{"compound": "orthorhombic MgSn₂As₂", "space_group": "#36", "method": "r²SCAN, intrinsic part, bands filled at 300 K", "SHC for spin along the spin-current direction (r2SCAN) [ħ/e S/cm]": 0, "r2SCAN SHC [ħ/e S/cm]": 5}
{"compound": "rhombohedral Hf₂ZrC₂", "space_group": "#166", "method": "r²SCAN, intrinsic part, bands filled at 300 K", "SHC for spin along the spin-current direction (r2SCAN) [ħ/e S/cm]": 93, "r2SCAN SHC [ħ/e S/cm]": -112}
{"compound": "orthorhombic BaRu₂Ge₂", "space_group": "#70", "method": "r²SCAN, intrinsic part, bands filled at 300 K", "SHC for spin along the spin-current direction (r2SCAN) [ħ/e S/cm]": 109, "r2SCAN SHC [ħ/e S/cm]": 106}
{"compound": "orthorhombic In₂Sn₃Bi₂", "space_group": "#58", "method": "r²SCAN, intrinsic part, bands filled at 300 K", "SHC for spin along the spin-current direction (r2SCAN) [ħ/e S/cm]": 222, "r2SCAN SHC [ħ/e S/cm]": 764}
{"compound": "orthorhombic Sc₄TaN₅", "space_group": "#71", "method": "r²SCAN, intrinsic part, bands filled at 300 K", "SHC for spin along the spin-current direction (r2SCAN) [ħ/e S/cm]": 73, "r2SCAN SHC [ħ/e S/cm]": 28}
{"compound": "hexagonal Ta₃N", "space_group": "#182", "method": "r²SCAN, intrinsic part, bands filled at 300 K", "remark": "two meshes differ by 17", "SHC for spin along the spin-current direction (r2SCAN) [ħ/e S/cm]": 19}
{"compound": "orthorhombic Pt₂B", "space_group": "#58", "method": "r²SCAN, intrinsic part, bands filled at 300 K", "SHC for spin along the spin-current direction (r2SCAN) [ħ/e S/cm]": 23, "r2SCAN SHC [ħ/e S/cm]": 362}
{"compound": "monoclinic NiPd₃Si₄", "space_group": "#11", "method": "r²SCAN, intrinsic part, bands filled at 300 K", "SHC for spin along the spin-current direction (r2SCAN) [ħ/e S/cm]": 80, "r2SCAN SHC [ħ/e S/cm]": 40}